Computed values

Cr substituting for Cu in Cu3N (space group Pm-3m) (2.08% Cr) was studied in r²SCAN, where its cell length a equals 3.794 angstrom, its mean dopant-site bond length (CN = 2) equals 2.018 angstrom and its relative change in volume per atom equals 0.459 %.
A Va_N× center in rhombohedral Zr3NO (space group R-3) (30-atom cell, chemical potentials of the pure elements) was studied in MACE-MPA-0 (machine-learned potential), where its defect formation enthalpy ΔH_f equals 3.35 eV.
Within PBEsol, a La_Ti center (site 3 of 3) in monoclinic Ba2Ti6O13 (space group C2/m) (on 1 of 12 sublattice sites) is found to have a substitutional energy of 0.39 eV.
orthorhombic AgGaSTe (space group I212121) was studied in r²SCAN, where its cell length a equals 5.867 angstrom, its unit-cell parameter b equals 6.290 angstrom and its cell length c equals 11.15 angstrom.
Within PBEsol, Na3LiB4C4 (space group P-6m2) is found to have a B_0 of 143 GPa.
Within r²SCAN, a P_S center in hexagonal Ti2N2S (space group P63/mmc) (on 1 of 6 sublattice sites) is found to have a DOS within ~0.4 eV of E_F of 0.146 states/eV per atom.
A neutral Nb vacancy in NbCo4Ni (space group F-43m) (24-atom cell) was studied in r²SCAN, where its DOS within ~0.4 eV of E_F equals 1.034 states/eV per atom, its spin polarization around the Fermi energy equals -57.80 %, its net μ_spin per cell equals 28.14 μ_B and its highest spin moment of any atom equals 1.873 μ_B.
Within PBEsol, a neutral P interstitial in Al3PAs2 (space group I-4m2) (30-atom cell) (remark: doubtful) is found to have a net μ_spin per cell of 0.399 μ_B and a highest spin moment of any atom of 0.053 μ_B.
Within HISS+SOC, tetragonal PbB2Se4(1 0 0) (space group I422) (thickness t = 11.1 Å) is found to have a computed lowest direct bandgap of 1.986 eV.
A Ga_W× center in tetragonal InGaWO6 (space group P-421m) (36-atom cell, chemical potentials of the pure elements) was studied in r²SCAN (remark: doubtful), where its defect formation enthalpy ΔH_f equals 7.73 eV.
Within PBEsol, a Bi_Pt center in Cu3Au-type TiPt3 (on 1 of 24 sublattice sites) is found to have a DOS within ~0.4 eV of E_F of 0.877 states/eV per atom.
A La_Gd center in cubic Laves phase GdNi2 (on 1 of 8 sublattice sites) was studied in PET-OMat-S (machine-learned potential), where its substitutional energy equals 0.28 eV.